First-principles data

SrCaCu(PO4)2 (P-1), (01-1) surface, ending in O over O and CuO2 by r²SCAN => magnetic moment within the atomic spheres of the uppermost Cu atoms 0.63 Bohr magnetons